DFT results

Calculations on tetragonal nickel indium carbide (Ni9In3C) [P4/mmm] with DFT (PBE) yield a density of states within about 0.4 eV of the Fermi energy of 0.770 states/eV per atom.
When MnCrFeO4 (spinel, Fd-3m) is measured, the saturation moment per atom is 0.03 μB. Calculations on MnCrFeO4 [Imma] with PBE+U yield a magnetic moment per atom of 0.43 μB/atom.
Calculations on SrAg3AuSb2 [R3m] with MACE-MPA-0 (machine-learned potential) (remark: without LO-TO splitting) yield a highest-frequency Γ mode without LO–TO splitting of 126 cm⁻¹.
Calculations on HfV3O8 [C2/m] with DFT (PBEsol) yield an enthalpy of formation of -2.59 eV atom⁻¹.
With PBE+U, we obtain for Li2MnCo3O8 [R3m] a calculated bandgap of 0.00 eV.
Calculations on monoclinic indium gallium aluminum antimonide (In2GaAl2Sb5) [Cm] (-3% biaxial strain in the (001) plane) with rSCAN yield an orientationally averaged effective hole mass (harmonic average) of 0.128 m₀, a total energy per atom referenced to zero strain of 16.92 meV atom⁻¹ and an avg. in-plane stress (+ = tension) of -2.931 GPa.
With DFT (PBEsol), we obtain for rhombohedral magnesium mercury sulfide (MgHgS2) [R3m] an orientationally averaged effective hole mass (harmonic average) of 0.254 m₀.
Calculations on α-cristobalite GeO2 [P41212] with GLLB-SC yield a conduction-band effective mass of 0.54 m₀.